Q: What does r2SCAN+rVV10 give for monoclinic Ba6AsTe2At3 (space group No. 12)?
A: The average Bader volume of Ba is 31.1 Å³, the average Bader volume of As is 48.4 Å³, the average Bader volume of Te is 54.7 Å³ and the average Bader volume of At is 58.3 Å³.